ωB97M-V//ωB97X-D3(BJ) gives gaseous BCl2(NSi2H6) (name: dichloro(disilylamino)borane) (remark: not checked against measurements; the ion is at best metastable) an adiabatic electron affinity of -0.07 eV and an anion vertical detachment energy of 1.67 eV.

ωB97M-V//ωB97X-D3(BJ) gives gaseous PMe2(SMe) (name: (methanethiolato)dimethylphosphine) (remark: not checked against measurements; the ion is at best metastable) an adiabatic electron affinity of -0.53 eV and an anion vertical detachment energy of 1.05 eV.

B2GP-PLYP-D3(BJ)//ωB97X-D3(BJ) predicts that gaseous AlMe3 (name: trimethylaluminium (TMA)) (remark: not checked against measurements; the ion is at best metastable) has an adiabatic electron affinity of -0.12 eV and an anion vertical detachment energy of 0.58 eV.

r2SCAN-D4//ωB97X-D3(BJ) gives gaseous SnMe3(dmae) (name: (2-dimethylaminoethoxo)trimethyltin) (remark: not checked against measurements; the ion is at best metastable; a dipole-bound anion wouldn't show in this basis) an adiabatic electron affinity of -0.22 eV.

PBE0-D3(BJ)//ωB97X-D3(BJ) gives gaseous GeH3(SMe) (name: (methanethiolato)germane) (remark: not checked against measurements; the ion is at best metastable) an adiabatic electron affinity of -0.20 eV and an anion vertical detachment energy of 1.31 eV.

r2SCAN-D4//ωB97X-D3(BJ) predicts that gaseous SiH(NHtBu) (name: (tert-butylamido)hydridosilicon) (remark: not checked against measurements; more diffuse functions might bind the anion more; the ion is at best metastable) has an adiabatic electron affinity of 0.20 eV and an anion vertical detachment energy of 0.38 eV.

ωB97M-V//ωB97X-D3(BJ) gives gaseous SiClBr3 (name: tribromochlorosilane) (remark: not checked against measurements) an adiabatic electron affinity of 1.13 eV and an anion vertical detachment energy of 2.88 eV.

PBE0-D3(BJ)//ωB97X-D3(BJ) predicts that gaseous HfCp (name: (cyclopentadienyl)hafnium) (remark: not checked against measurements; more diffuse functions might bind the anion more) has an adiabatic electron affinity of 0.49 eV and an anion vertical detachment energy of 0.45 eV.

CCSD(T)//ωB97X-D3(BJ) predicts that gaseous SeHCl (name: chlorohydridoselenium) has an adiabatic electron affinity of 1.64 eV.

ωB97M-V//ωB97X-D3(BJ) gives gaseous CH3CHCH2CH2CH3 (remark: not checked against measurements; the ion is at best metastable) an adiabatic electron affinity of -0.15 eV.

CCSD(T)//ωB97X-D3(BJ) predicts that gaseous SiH3O (name: siloxy radical) has an adiabatic electron affinity of 3.27 eV.

ωB97M-V//ωB97X-D3(BJ) predicts that gaseous W(O)H(OiPr) (name: hydrido(isopropoxo)oxotungsten) (remark: not checked against measurements) has an adiabatic electron affinity of 1.07 eV.

r2SCAN-D4//ωB97X-D3(BJ) gives gaseous CO2 (name: carbon dioxide) (remark: not checked against measurements; the ion is at best metastable) an adiabatic electron affinity of -0.42 eV and an anion vertical detachment energy of 1.13 eV.

CCSD(T)//ωB97X-D3(BJ) predicts that gaseous NO3 (name: the neutral radical of the nitrato ligand) has an adiabatic electron affinity of 3.99 eV.

r2SCAN-D4//ωB97X-D3(BJ) predicts that gaseous TeMe(NHMe) (name: methyl(methylamido)tellurium) (remark: not checked against measurements; the ion is at best metastable) has an adiabatic electron affinity of 0.26 eV and an anion vertical detachment energy of 1.22 eV.

CCSD(T)//ωB97X-D3(BJ) predicts that gaseous SiH(CF3) (name: hydrido(trifluoromethyl)silicon) has an adiabatic electron affinity of 1.75 eV.

PBE0-D3(BJ)//ωB97X-D3(BJ) gives gaseous ZnMe(SiH3) (name: methyl(silyl)zinc) (remark: not checked against measurements; the ion is at best metastable) an adiabatic electron affinity of 0.00 eV and an anion vertical detachment energy of 0.60 eV.

ωB97M-V//ωB97X-D3(BJ) gives gaseous SiH3SiHN(CH(CH3)2)2 (remark: not checked against measurements) an adiabatic electron affinity of 1.53 eV.

CCSD(T)//ωB97X-D3(BJ) gives gaseous ZnH(tBu) (name: (tert-butyl)hydridozinc) (remark: not checked against measurements; the ion is at best metastable) an adiabatic electron affinity of -0.30 eV and an anion vertical detachment energy of 0.35 eV.

PBE0-D3(BJ)//ωB97X-D3(BJ) predicts that gaseous GeMe3(OPh) (name: trimethyl(phenoxy)germane) (remark: not checked against measurements; the ion is at best metastable) has an adiabatic electron affinity of -0.54 eV and an anion vertical detachment energy of 2.07 eV.

PBE0-D3(BJ)//ωB97X-D3(BJ) predicts that gaseous (COF)2 (name: oxalyl fluoride) (remark: this method's mean absolute error is over its lab check's limit) has an adiabatic electron affinity of 1.63 eV.

ωB97M-V//ωB97X-D3(BJ) gives gaseous BHPh (name: hydrido(phenyl)boron) (remark: not checked against measurements) an adiabatic electron affinity of 0.65 eV.

B2GP-PLYP-D3(BJ)//ωB97X-D3(BJ) gives gaseous Zn(NHtBu)2 (name: bis(tert-butylamido)zinc) (remark: not checked against measurements; the ion is at best metastable) an adiabatic electron affinity of -0.20 eV and an anion vertical detachment energy of 0.80 eV.

r2SCAN-D4//ωB97X-D3(BJ) gives gaseous Ni(OAc) (name: (acetato)nickel) (remark: not checked against measurements; a ground state's spin is unsure) an adiabatic electron affinity of 0.93 eV and an anion vertical detachment energy of 1.52 eV.